Q: What does optB86b-vdW give for SrMg2H6 (P4/mmm)?
A: The incompressibility is 43 GPa.

Q: What does DFT-PBEsol give for Mg2ZnS3 (Cc)?
A: The minimum optical phonon frequency ω_min at the Γ point (imaginary modes negative) is 72.65 cm⁻¹.

Q: What does DFT-HSE06 give for LaYC4 (Cmmm)?
A: The cell volume per atom is 15.5 A^3/atom.

Task: estimate the DFT-r2SCAN result for Sn2TiO4 (P42/mbc).
Answer: cell volume per atom 15.4 A^3/atom

Q: What does DFT-HSE06 give for Bi2CrAlO6 (R3)?
A: The computed energy gap is 3.56 eV.

Q: What does DFT-r2SCAN give for RuPt2Ag (P4/mmm)?
A: The resistivity ρ at 300 K is 15.7 micro-ohm cm.

Task: estimate the DFT-HSE06 result for Hf2SnVO8 (Cmm2).
Answer: cell volume per atom 11.7 A^3/atom

Q: What does DFT-PBEsol give for KSbTe2 (R3m)?
A: The elastic modulus C13 is 18.75 GPa, the elastic modulus C33 is 48.23 GPa, the elastic modulus C44 is 16.56 GPa, the polycrystalline Poisson's ratio ν (Hill average) is 0.275, the longitudinal acoustic velocity (polycrystalline average) is 3.152 km s⁻¹ and the polycrystalline transverse sound velocity is 1.757 km s⁻¹.